{"formula": "CoPt2Cu", "sg": "P4/mmm", "xc": "r2SCAN", "computed band gap [eV]": 0.0}
{"formula": "K2AgAuTe2", "sg": "C2/m", "xc": "EV93", "mean electron mass [electron masses]": 0.42}